A bismuth dopant on a magnesium site (Bi$_{\mathrm{Mg}}$) in rhombohedral magnesium fluorotitanate (R-3) (1 in 4) was studied in DFT (r2SCAN) (remark: doubtful: the cell may not be fully relaxed), where its volumetric strain based on volume per atom equals -3.981 %.
A cadmium dopant on a vanadium site (Cd$_{\mathrm{V}}$) in tetragonal spinel O$_4$V$_2$Zn (1 in 8) was studied in DFT (r2SCAN) (remark: not the ground state; doubtful: the cell's symmetry or starting geometry may have kept it from a lower structure), where its volumetric strain based on volume per atom equals 2.784 %.
Tl substituting for Ga in Mg6ZnGa (I4/mmm) (1 in 5) was studied in DFT (r2SCAN), where its volumetric strain based on volume per atom equals 1.348 %.
A chromium dopant on a vanadium site (Cr$_{\mathrm{V}}$) in tetragonal MgO$_4$V$_2$ (I4$_1$/amd) (1 in 8) was studied in DFT (r2SCAN) (remark: doubtful: the reference from which the result counts may be unsound), where its volumetric strain based on volume per atom equals 0.441 %.